{"formula": "CaIn2O4", "sg": "Fd-3m", "xc": "PBEsol", "remark": "doubtful", "hole effective mass (harmonic mean over directions) [m₀]": 1.792}
{"formula": "Al4Se3SCl4", "sg": "P3m1, No. 156", "xc": "LDA", "remark": "doubtful", "hole effective mass (harmonic mean over directions) [m₀]": 1.037}
{"formula": "Al3PAs2", "sg": "I-4m2, No. 119", "xc": "PBEsol+D3", "hole effective mass (harmonic mean over directions) [m₀]": 0.272}
{"formula": "TaIrGe", "sg": "F-43m", "xc": "LDA", "hole effective mass (harmonic mean over directions) [m₀]": 0.621}